crystal, space group, system, method, result
zinc metatitanate, P-1, +1% (001) biaxial strain, GGA-PBEsol, "energy relative to the unstrained cell 1.053 meV/atom; mean in-plane stress, positive in tension 1.195 GPa"
ordered In0.25Ga0.25Al0.5N, I-42m, +2.4% (001) biaxial strain, PET-OMat-S (machine-learned potential), "energy relative to the unstrained cell 9.908 meV/atom; mean in-plane stress, positive in tension 5.255 GPa"
ordered Hg0.375Zn0.625S0.625Se0.375, P3m1, -1.2% (0001) biaxial strain, GGA-PBEsol, "energy relative to the unstrained cell 2.172 meV/atom; mean in-plane stress, positive in tension -1.302 GPa"
AlSiCN, P3m1, [11-20] axis strained uniaxially by -1.6%, PET-OMAD-S (machine-learned potential), "energy relative to the unstrained cell 3.339 meV/atom; uniaxial stress, positive in tension -6.240 GPa"
w-boron nitride, P63mc, [11-20] axis strained uniaxially by -2.4%, PET-MAD-S 1.6 (machine-learned potential), "energy relative to the unstrained cell 9.989 meV/atom; uniaxial stress, positive in tension -23.30 GPa"
Mg6GeO8, Fm-3m, -4.5% (001) biaxial strain, rigid-ion Morse (force field), "energy relative to the unstrained cell 40.58 meV/atom; mean in-plane stress, positive in tension -15.71 GPa"
InAl2NAs2, P3m1, -1% biaxial strain in the (0001) plane, rMS-RPBEl, "energy relative to the unstrained cell 2.440 meV/atom; mean in-plane stress, positive in tension -1.776 GPa"
thortveitite (Sc2Si2O7), C2/m, +3% biaxial strain in the (100) plane, mBEEF, "energy relative to the unstrained cell 16.48 meV/atom; mean in-plane stress, positive in tension 7.663 GPa"